Formula & Case & Functional & Remark & Mean effective coordination number (ECoN) of Ta & Average bond length around tantalum [Å] & Average Bader charge on the tantalum atoms [e] & Average number of cation neighbors of N & Average bond length around nitrogen [Å] & Average Bader charge on the nitrogen atoms [e] \\
\hline
a free-standing (001) film of 6 cation layers cut from monoclinic (P21/c) HfO2 & 2×1 cell, bare, doped with 1 Ta for Hf and 1 N for O per 53 Å² cell, dopants in the outermost cation layer & r²SCAN+rVV10 & not checked against measurements & 5.1 & 1.985 & 2.82 & 4 & 2.170 & -1.67 \\